Simulation summary

PBE run on MoSTe (Pm) (remark: doubtful: it includes the strain energy of another functional's geometry) finished: heat of formation = -0.5 eV per atom
r²SCAN run on MnFe3 (Pm-3m) (remark: doubtful: it includes the strain energy of another functional's geometry) finished: heat of formation = 0.7 eV per atom
PBE run on AgInTe2 (R3m) finished: heat of formation = -0.2 eV per atom [measured: AgInTe2 (I-42d): formation enthalpy = -123 kJ/mol]
BLYP run on TiLi2Al (Fm-3m) finished: heat of formation = 0.0 eV per atom
MACE-MPA-0 (machine-learned potential) run on ordered In0.5Ga0.5P (P3m1) finished: heat of formation = -0.3 eV per atom
LDA run on ordered In0.2Ga0.4Al0.4P (Cm) finished: heat of formation = -0.4 eV per atom
PBE+U run on In4V2O7 (P-3m1) finished: heat of formation = -1.8 eV per atom
PET-OMAD-S (machine-learned potential) run on GeSnC (P3m1) finished: heat of formation = 0.6 eV per atom
MACE-MPA-0 (machine-learned potential) run on Pb2TeO5 (C2/c) finished: heat of formation = -1.3 eV per atom
LAK run on RuPd2NiGe2 (P-4m2) finished: heat of formation = -0.3 eV per atom
optB88-vdW run on SrScGa8 (C2/m) (remark: doubtful: it includes the strain energy of another functional's geometry) finished: heat of formation = -0.3 eV per atom
PBEsol run on Ta2WSi6 (C222) finished: heat of formation = -0.5 eV per atom
PBEsol run on ordered Ba0.5Ca0.5Si2 (P2/m) (remark: doubtful: it includes the strain energy of another functional's geometry) finished: heat of formation = -0.4 eV per atom
r²SCAN run on Sn2PbSi5 (Cmm2) (remark: doubtful: it includes the strain energy of another functional's geometry) finished: heat of formation = 0.2 eV per atom
MACE-MPA-0 (machine-learned potential) run on Ge3Hf3N8 (Pm) finished: heat of formation = -0.7 eV per atom
PBE run on Mg6Cu16Si7-type Mn6Ni16Ge7 finished: heat of formation = -0.2 eV per atom